Simulation summary

gas-phase reaction ZrCpMe3 → ZrCpMe2 + Me | a collision-limit estimate on ωB97M-V//PBE0-D3(BJ) (remark: not checked against measurements) | log10 of an upper bound on the high-pressure rate constant in s⁻¹ (200 °C) -15.5 | log10 of an upper bound on the high-pressure rate constant in s⁻¹ (300 °C) -9.7 | log10 of an upper bound on the high-pressure rate constant in s⁻¹ (400 °C) -5.6
the gas-phase reaction MoOF4 → MoOF3 + F | a collision-limit estimate on ωB97M-V//PBE0-D3(BJ) (remark: not checked against measurements) | log10 of an upper bound on the high-pressure rate constant in s⁻¹ (200 °C) -27.0 | log10 of an upper bound on the high-pressure rate constant in s⁻¹ (300 °C) -19.1 | log10 of an upper bound on the high-pressure rate constant in s⁻¹ (400 °C) -13.5
gas-phase reaction MoCl4(NH2) → MoCl3(NH2) + Cl | a collision-limit estimate on r2SCAN-D4//PBE0-D3(BJ) (remark: not checked against measurements) | log10 of an upper bound on the high-pressure rate constant in s⁻¹ (200 °C) -11.8 | log10 of an upper bound on the high-pressure rate constant in s⁻¹ (300 °C) -6.6 | log10 of an upper bound on the high-pressure rate constant in s⁻¹ (400 °C) -3.0
the gas-phase reaction ZrCp(NMe2)3 → Zr(NMe2)3 + Cp | a collision-limit estimate on ωB97M-V//PBE0-D3(BJ) (remark: not checked against measurements) | log10 of an upper bound on the high-pressure rate constant in s⁻¹ (200 °C) -25.0 | log10 of an upper bound on the high-pressure rate constant in s⁻¹ (300 °C) -17.1 | log10 of an upper bound on the high-pressure rate constant in s⁻¹ (400 °C) -11.6
gas-phase reaction In(triaz)3 → In(triaz)2 + triaz, triaz: 1,3-diisopropyltriazenido | a collision-limit estimate on ωB97M(2)//PBE0-D3(BJ) (remark: not checked against measurements) | log10 of an upper bound on the high-pressure rate constant in s⁻¹ (200 °C) -14.9 | log10 of an upper bound on the high-pressure rate constant in s⁻¹ (300 °C) -8.2 | log10 of an upper bound on the high-pressure rate constant in s⁻¹ (400 °C) -3.5
gas-phase reaction GeMe3Br → GeMe3 + Br | a collision-limit estimate on CCSD(T)//PBE0-D3(BJ) (remark: not checked against measurements) | log10 of an upper bound on the high-pressure rate constant in s⁻¹ (200 °C) -24.8 | log10 of an upper bound on the high-pressure rate constant in s⁻¹ (300 °C) -17.6 | log10 of an upper bound on the high-pressure rate constant in s⁻¹ (400 °C) -12.5
the gas-phase reaction SnCl3 → SnCl2 + Cl | a collision-limit estimate on CCSD(T)//PBE0-D3(BJ) (remark: not checked against measurements) | log10 of an upper bound on the high-pressure rate constant in s⁻¹ (200 °C) -1.9 | log10 of an upper bound on the high-pressure rate constant in s⁻¹ (300 °C) 1.3 | log10 of an upper bound on the high-pressure rate constant in s⁻¹ (400 °C) 3.5
gas-phase reaction MoO → Mo + O | a collision-limit estimate on PBE0-D3(BJ) (remark: not checked against measurements) | log10 of an upper bound on the high-pressure rate constant in s⁻¹ (200 °C) -38.5 | log10 of an upper bound on the high-pressure rate constant in s⁻¹ (300 °C) -29.1 | log10 of an upper bound on the high-pressure rate constant in s⁻¹ (400 °C) -22.5
gas-phase reaction GaH2(iPr) → GaH2 + iPr | a collision-limit estimate on PBE0-D3(BJ) (remark: not checked against measurements) | log10 of an upper bound on the high-pressure rate constant in s⁻¹ (200 °C) -10.3 | log10 of an upper bound on the high-pressure rate constant in s⁻¹ (300 °C) -5.3 | log10 of an upper bound on the high-pressure rate constant in s⁻¹ (400 °C) -1.8
gas-phase reaction InH2(NEtMe) → InH2 + NEtMe | a collision-limit estimate on ωB97M-V//PBE0-D3(BJ) (remark: not checked against measurements) | log10 of an upper bound on the high-pressure rate constant in s⁻¹ (200 °C) -10.2 | log10 of an upper bound on the high-pressure rate constant in s⁻¹ (300 °C) -5.2 | log10 of an upper bound on the high-pressure rate constant in s⁻¹ (400 °C) -1.7
gas-phase reaction GaMeF2 → GaF2 + Me | a collision-limit estimate on CCSD(T)//PBE0-D3(BJ) (remark: not checked against measurements) | log10 of an upper bound on the high-pressure rate constant in s⁻¹ (200 °C) -18.8 | log10 of an upper bound on the high-pressure rate constant in s⁻¹ (300 °C) -12.4 | log10 of an upper bound on the high-pressure rate constant in s⁻¹ (400 °C) -7.9
gas-phase reaction [Be(NH2)2]2 → 2 Be(NH2)2 | a collision-limit estimate on r2SCAN-D4//PBE0-D3(BJ) (remark: not checked against measurements) | log10 of an upper bound on the high-pressure rate constant in s⁻¹ (200 °C) -4.2 | log10 of an upper bound on the high-pressure rate constant in s⁻¹ (300 °C) -0.2 | log10 of an upper bound on the high-pressure rate constant in s⁻¹ (400 °C) 2.6
gas-phase reaction RuI2 → RuI + I | a collision-limit estimate on CCSD(T)//PBE0-D3(BJ) (remark: not checked against measurements; spin-orbit coupling is treated only roughly; the program warned about an electronic state) | log10 of an upper bound on the high-pressure rate constant in s⁻¹ (200 °C) -13.9 | log10 of an upper bound on the high-pressure rate constant in s⁻¹ (300 °C) -8.6 | log10 of an upper bound on the high-pressure rate constant in s⁻¹ (400 °C) -4.9
the gas-phase reaction V(SiH3)Cl3 → VCl3 + SiH3 | a collision-limit estimate on r2SCAN-D4//PBE0-D3(BJ) (remark: not checked against measurements) | log10 of an upper bound on the high-pressure rate constant in s⁻¹ (200 °C) 1.4 | log10 of an upper bound on the high-pressure rate constant in s⁻¹ (300 °C) 4.2 | log10 of an upper bound on the high-pressure rate constant in s⁻¹ (400 °C) 6.2
gas-phase reaction AlCl2(OCH2CF3) → AlCl2 + OCH2CF3 | a collision-limit estimate on r2SCAN-D4//PBE0-D3(BJ) (remark: not checked against measurements) | log10 of an upper bound on the high-pressure rate constant in s⁻¹ (200 °C) -31.2 | log10 of an upper bound on the high-pressure rate constant in s⁻¹ (300 °C) -22.3 | log10 of an upper bound on the high-pressure rate constant in s⁻¹ (400 °C) -16.0
gas-phase reaction [AlCl2Br]2 → 2 AlCl2Br | a collision-limit estimate on PBE0-D3(BJ) (remark: not checked against measurements) | log10 of an upper bound on the high-pressure rate constant in s⁻¹ (200 °C) 4.7 | log10 of an upper bound on the high-pressure rate constant in s⁻¹ (300 °C) 7.2 | log10 of an upper bound on the high-pressure rate constant in s⁻¹ (400 °C) 9.0
gas-phase reaction NbO(OtBu)3 → NbO(OtBu)2 + OtBu | a collision-limit estimate on PBE0-D3(BJ) (remark: not checked against measurements) | log10 of an upper bound on the high-pressure rate constant in s⁻¹ (200 °C) -28.6 | log10 of an upper bound on the high-pressure rate constant in s⁻¹ (300 °C) -19.9 | log10 of an upper bound on the high-pressure rate constant in s⁻¹ (400 °C) -13.8
gas-phase reaction [Ca(OH)2]2 → 2 Ca(OH)2 | a collision-limit estimate on ωB97M-V//PBE0-D3(BJ) (remark: not checked against measurements) | log10 of an upper bound on the high-pressure rate constant in s⁻¹ (200 °C) -10.6 | log10 of an upper bound on the high-pressure rate constant in s⁻¹ (300 °C) -5.8 | log10 of an upper bound on the high-pressure rate constant in s⁻¹ (400 °C) -2.4
gas-phase reaction Si(SH)4 → Si(SH)3 + SH | a collision-limit estimate on ωB97M-V//PBE0-D3(BJ) (remark: not checked against measurements) | log10 of an upper bound on the high-pressure rate constant in s⁻¹ (200 °C) -22.1 | log10 of an upper bound on the high-pressure rate constant in s⁻¹ (300 °C) -15.0 | log10 of an upper bound on the high-pressure rate constant in s⁻¹ (400 °C) -10.1
gas-phase reaction Zr(NMe2)3(SMe) → Zr(NMe2)3 + SMe | a collision-limit estimate on PBE0-D3(BJ) (remark: not checked against measurements) | log10 of an upper bound on the high-pressure rate constant in s⁻¹ (200 °C) -21.8 | log10 of an upper bound on the high-pressure rate constant in s⁻¹ (300 °C) -14.7 | log10 of an upper bound on the high-pressure rate constant in s⁻¹ (400 °C) -9.8
gas-phase reaction Ti(nPr)(NMe2)3 → Ti(NMe2)3 + nPr | a collision-limit estimate on CCSD(T)//PBE0-D3(BJ) (remark: not checked against measurements) | log10 of an upper bound on the high-pressure rate constant in s⁻¹ (200 °C) -9.8 | log10 of an upper bound on the high-pressure rate constant in s⁻¹ (300 °C) -4.6 | log10 of an upper bound on the high-pressure rate constant in s⁻¹ (400 °C) -0.9
gas-phase reaction [Mg(OMe)2]2 → 2 Mg(OMe)2 | a collision-limit estimate on CCSD(T)//PBE0-D3(BJ) (remark: not checked against measurements) | log10 of an upper bound on the high-pressure rate constant in s⁻¹ (200 °C) -14.8 | log10 of an upper bound on the high-pressure rate constant in s⁻¹ (300 °C) -9.4 | log10 of an upper bound on the high-pressure rate constant in s⁻¹ (400 °C) -5.6
gas-phase reaction Ir(EtCp)(CO)2 → Ir(CO)2 + EtCp | a collision-limit estimate on r2SCAN-D4//PBE0-D3(BJ) (remark: not checked against measurements; spin-orbit coupling is treated only roughly) | log10 of an upper bound on the high-pressure rate constant in s⁻¹ (200 °C) -22.6 | log10 of an upper bound on the high-pressure rate constant in s⁻¹ (300 °C) -15.2 | log10 of an upper bound on the high-pressure rate constant in s⁻¹ (400 °C) -10.1
gas-phase reaction SnH2Et2 → SnH2Et + Et | a collision-limit estimate on ωB97M-V//PBE0-D3(BJ) (remark: not checked against measurements) | log10 of an upper bound on the high-pressure rate constant in s⁻¹ (200 °C) -9.7 | log10 of an upper bound on the high-pressure rate constant in s⁻¹ (300 °C) -4.5 | log10 of an upper bound on the high-pressure rate constant in s⁻¹ (400 °C) -0.8
gas-phase reaction InCl3(NH3) → InCl3 + NH3 | a collision-limit estimate on r2SCAN-D4//PBE0-D3(BJ) (remark: not checked against measurements) | log10 of an upper bound on the high-pressure rate constant in s⁻¹ (200 °C) 3.6 | log10 of an upper bound on the high-pressure rate constant in s⁻¹ (300 °C) 5.9 | log10 of an upper bound on the high-pressure rate constant in s⁻¹ (400 °C) 7.6
gas-phase reaction MoCl4(PMe3)2 → MoCl4(PMe3) + PMe3 | a collision-limit estimate on PBE0-D3(BJ) (remark: not checked against measurements) | log10 of an upper bound on the high-pressure rate constant in s⁻¹ (200 °C) 3.2 | log10 of an upper bound on the high-pressure rate constant in s⁻¹ (300 °C) 5.8 | log10 of an upper bound on the high-pressure rate constant in s⁻¹ (400 °C) 7.6
gas-phase reaction AsCl2(NH2) → AsCl2 + NH2 | a collision-limit estimate on ωB97M-V//PBE0-D3(BJ) (remark: not checked against measurements) | log10 of an upper bound on the high-pressure rate constant in s⁻¹ (200 °C) -14.0 | log10 of an upper bound on the high-pressure rate constant in s⁻¹ (300 °C) -8.5 | log10 of an upper bound on the high-pressure rate constant in s⁻¹ (400 °C) -4.6
gas-phase reaction ZrCl3I → ZrCl3 + I | a collision-limit estimate on ωB97M(2)//PBE0-D3(BJ) (remark: not checked against measurements) | log10 of an upper bound on the high-pressure rate constant in s⁻¹ (200 °C) -19.6 | log10 of an upper bound on the high-pressure rate constant in s⁻¹ (300 °C) -13.3 | log10 of an upper bound on the high-pressure rate constant in s⁻¹ (400 °C) -8.9
gas-phase reaction Cr(Me-amd)3 → Cr(Me-amd)2 + Me-amd, Me-amd: N,N'-dimethylacetamidinato | a collision-limit estimate on PBE0-D3(BJ) (remark: not checked against measurements) | log10 of an upper bound on the high-pressure rate constant in s⁻¹ (200 °C) -9.5 | log10 of an upper bound on the high-pressure rate constant in s⁻¹ (300 °C) -4.4 | log10 of an upper bound on the high-pressure rate constant in s⁻¹ (400 °C) -0.8
the gas-phase reaction SbCl2(SMe) → SbCl2 + SMe | a collision-limit estimate on PBE0-D3(BJ) (remark: not checked against measurements) | log10 of an upper bound on the high-pressure rate constant in s⁻¹ (200 °C) -8.4 | log10 of an upper bound on the high-pressure rate constant in s⁻¹ (300 °C) -3.7 | log10 of an upper bound on the high-pressure rate constant in s⁻¹ (400 °C) -0.4
gas-phase reaction Mo(CO)3 → Mo(CO)2 + CO | a collision-limit estimate on r2SCAN-D4//PBE0-D3(BJ) (remark: not checked against measurements) | log10 of an upper bound on the high-pressure rate constant in s⁻¹ (200 °C) -11.3 | log10 of an upper bound on the high-pressure rate constant in s⁻¹ (300 °C) -6.1 | log10 of an upper bound on the high-pressure rate constant in s⁻¹ (400 °C) -2.4
gas-phase reaction [Zr(SH)4]2 → 2 Zr(SH)4 | a collision-limit estimate on PBE0-D3(BJ) (remark: not checked against measurements) | log10 of an upper bound on the high-pressure rate constant in s⁻¹ (200 °C) 4.4 | log10 of an upper bound on the high-pressure rate constant in s⁻¹ (300 °C) 7.2 | log10 of an upper bound on the high-pressure rate constant in s⁻¹ (400 °C) 9.1